Calculated properties

Calculations on a substitutional Ta impurity at the Cu site in cuprite Cu2O with DFT-HSE06 (remark: a charge may not be stable) yield an upper limit of the stable charge-state range of 3 e.

With DD-RSH-CAM, we obtain for interstitial Cl in beta-MoSi2 (P6222) (remark: a lower state may be missing; a further charge may be stable; this method missed its lab check) an upper limit of the stable charge-state range of 1 e and a lower limit of the stable charge states of -1 e.

With r2SCAN with HSE06 band edges, we obtain for a substitutional La impurity at the Dy site in C-type Dy2O3 (on the 8a site with 6 O neighbours at a mean 2.28 Å) an upper limit of the stable charge-state range of 0.00 e and a lower limit of the stable charge states of -1 e.

Calculations on the Cl interstitial in cubic CeO2 with r2SCAN with HSE06 band edges (remark: a lower state may be missing; a further charge may be stable) yield an upper limit of the stable charge-state range of 5 e and a lower limit of the stable charge states of -1 e.

Calculations on Ir on In's site in bixbyite In2O3 (Ia-3) (on the 8a site with 6 O neighbours at a mean 2.18 Å) with r2SCAN with HSE06 band edges (remark: a lower state may be missing; a further charge may be stable) yield an upper limit of the stable charge-state range of 3 e and a lower limit of the stable charge states of 0.00 e.

With r2SCAN with HSE06 band edges, we obtain for the Cu interstitial in cubic BAs (remark: a lower state may be missing) an upper limit of the stable charge-state range of 1 e and a lower limit of the stable charge states of 0.00 e.

With r2SCAN with HSE06 band edges, we obtain for the Ru interstitial in Si2ON2 (Cmc2_1) (remark: a lower state may be missing) an upper limit of the stable charge-state range of 2 e.

With DD-RSH-CAM, we obtain for a substitutional As impurity at the Si site in zircon-type ZrSiO4 (remark: this method missed its lab check) an upper limit of the stable charge-state range of 1 e and a lower limit of the stable charge states of -1 e.

Calculations on the Mg interstitial in ordered InAs0.25P0.75 (P-43m) (an ordered alloy) with DD-RSH-CAM (remark: a further charge may be stable; a lower state may be missing; this method missed its lab check) yield an upper limit of the stable charge-state range of 2 e and a lower limit of the stable charge states of 0.00 e.

With DFT-HSE06, we obtain for a substitutional Cr impurity at the Si site in ordered Ge0.25Si0.75 (P-4m2) (an ordered alloy, on the 2g site with 2 Si + 2 Ge neighbours at a mean 2.38 Å) (remark: this method missed its lab check) an upper limit of the stable charge-state range of 0.00 e and a lower limit of the stable charge states of -1 e.

Calculations on W on Al's site in wurtzite AlN (P63mc) with DFT-HSE06 yield an upper limit of the stable charge-state range of 3 e and a lower limit of the stable charge states of -2 e.

Calculations on As on Se's site in 2H-WSe2 (P63/mmc) with DD-RSH-CAM (remark: this method missed its lab check) yield an upper limit of the stable charge-state range of 0.00 e and a lower limit of the stable charge states of -1 e.

With DD-RSH-CAM, we obtain for the Al interstitial in C-type Y2O3 (remark: a lower state may be missing; this method missed its lab check) an upper limit of the stable charge-state range of 3 e.

With r2SCAN with HSE06 band edges, we obtain for a substitutional La impurity at the Ta site in LiNbO3-type LiTaO3 (remark: a further charge may be stable) an upper limit of the stable charge-state range of 4 e and a lower limit of the stable charge states of -2 e.

With DFT-HSE06, we obtain for the Ni interstitial in α-GeTe (R3m) (remark: a lower state may be missing; this method missed its lab check) an upper limit of the stable charge-state range of 1 e and a lower limit of the stable charge states of 0.00 e.

Calculations on a substitutional Te impurity at the P site in zinc-blende InP with r2SCAN+rVV10 with HSE06 band edges (remark: this method missed its lab check) yield an upper limit of the stable charge-state range of 1 e and a lower limit of the stable charge states of 0.00 e.

Calculations on a substitutional La impurity at the Ti site in tetragonal BaTiO3 with DD-RSH-CAM (remark: the perfect host is probably unstable at 0 K; a further charge may be stable; this method missed its lab check) yield an upper limit of the stable charge-state range of 0.00 e and a lower limit of the stable charge states of -1 e.

With DFT-HSE06, we obtain for a substitutional C impurity at the S site in hawleyite (CdS) (remark: a further charge may be stable) an upper limit of the stable charge-state range of 0.00 e.

With r2SCAN with HSE06 band edges, we obtain for a substitutional Ag impurity at the Al site in ordered In0.125Al0.875N (Cm) (an ordered alloy, on the 2a site with 4 N neighbours at a mean 1.91 Å) (remark: a further charge may be stable) an upper limit of the stable charge-state range of 0.00 e and a lower limit of the stable charge states of -2 e.

Calculations on a substitutional As impurity at the Ga site in α-Ga2O3 (R-3c) with r2SCAN with HSE06 band edges (remark: a further charge may be stable) yield an upper limit of the stable charge-state range of 2 e and a lower limit of the stable charge states of 0.00 e.

Calculations on a substitutional As impurity at the Al site in YAG (Y3Al5O12) (on the 16a site with 6 O neighbours at a mean 1.92 Å) with r2SCAN with HSE06 band edges (remark: a further charge may be stable) yield an upper limit of the stable charge-state range of 2 e and a lower limit of the stable charge states of 0.00 e.

With DFT-HSE06, we obtain for a substitutional Sr impurity at the Si site in 4H-SiC (on the 2a site with 4 C neighbours at a mean 1.88 Å) an upper limit of the stable charge-state range of 2 e and a lower limit of the stable charge states of -2 e.

Calculations on a substitutional Sn impurity at the Ti site in anatase TiO2 with r2SCAN with HSE06 band edges yield an upper limit of the stable charge-state range of 2 e and a lower limit of the stable charge states of 0.00 e.

Calculations on a substitutional Ba impurity at the Mo site in 2H-MoS2 (P6_3/mmc) with DFT-HSE06 (remark: a further charge may be stable) yield an upper limit of the stable charge-state range of 0.00 e.

With DD-RSH-CAM, we obtain for a substitutional S impurity at the C site in B4C (Cm) (on the 2a site with 6 B neighbours at a mean 1.74 Å) an upper limit of the stable charge-state range of 2 e and a lower limit of the stable charge states of -2 e.

With r2SCAN+rVV10 with HSE06 band edges, we obtain for interstitial Li in h-BN (P63/mmc) (remark: a lower state may be missing; a further charge may be stable) an upper limit of the stable charge-state range of 1 e and a lower limit of the stable charge states of 0.00 e.

With r2SCAN with HSE06 band edges, we obtain for the P interstitial in β-Si3N4 (remark: a lower state may be missing; a further charge may be stable) an upper limit of the stable charge-state range of 2 e and a lower limit of the stable charge states of -3 e.

With DD-RSH-CAM, we obtain for a substitutional La impurity at the Zr site in zirconium oxide ZrO2 (Pca2_1) (remark: this method missed its lab check) an upper limit of the stable charge-state range of 1 e and a lower limit of the stable charge states of -1 e.

Calculations on a substitutional W impurity at the Hf site in baddeleyite-type HfO2 with DFT-HSE06 (remark: a further charge may be stable) yield an upper limit of the stable charge-state range of 2 e.

Calculations on a substitutional B impurity at the As site in As2Se3 (C2/m) (on the 4i site with 6 Se neighbours at a mean 2.69 Å) with DFT-HSE06 (remark: a further charge may be stable; a charge may not be stable; this method missed its lab check) yield an upper limit of the stable charge-state range of 0.00 e and a lower limit of the stable charge states of -2 e.

Calculations on interstitial Mo in alpha-SnO (P4/nmm) with DFT-HSE06 (remark: a lower state may be missing; a charge may not be stable; this method missed its lab check) yield an upper limit of the stable charge-state range of 2 e.

Calculations on Pt on Mg's site in MgO (Fm-3m) with DFT-HSE06 yield an upper limit of the stable charge-state range of 2 e and a lower limit of the stable charge states of -2 e.